Simulation summary

| compound | symmetry | system | expt. | theory | result |
|---|---|---|---|---|---|
| gamma′-V2O5 | Pnma, orthorhombic | - | V2O5 (Pmmn): formation enthalpy -373 kcal/mol (298 K) | r2SCAN | enthalpy of formation -2.46 eV per atom |
| Cu(NO3)2 | P-1 | at 300 K | - | r²SCAN+rVV10 | median phonon mean free path for heat conduction 14 nm; median speed of heat-carrying phonons 2.8 km s⁻¹; τ_median of heat-conducting phonons 4.5 ps |
| monoclinic NiZnP4O12 | C2/c, monoclinic | - | - | r²SCAN+U | rms displacement of Zn along the a axis at 298 K 0.089 Å; u_rms(Zn) along b at 298 K 0.079 Å; 298 K rms displacement ⟨u_c²⟩^(1/2) of zinc atoms 0.090 Å; rms displacement of Ni along the a axis at 298 K 0.076 Å; u_rms(Ni) along b at 298 K 0.074 Å; 298 K rms displacement ⟨u_c²⟩^(1/2) of nickel atoms 0.073 Å |
| orthorhombic RbB3O5 | P2_12_12_1, orthorhombic | - | - | r2SCAN | n (E ∥ a) 1.471; nb 1.558; refractive index nc (E ∥ c) 1.556 |